Calculated properties

Within PBE+D3(BJ), orthorhombic SnMgO2 (#25) (Pmm2-type order, 67% pairs of dissimilar atoms) is found to have an energy relative to the Imma order of 11.90 meV/atom.
Within PET-OMat-S (machine-learned potential), TiMoN (Fdd2) is found to have an energy relative to the Imma order of -16.90 meV/atom.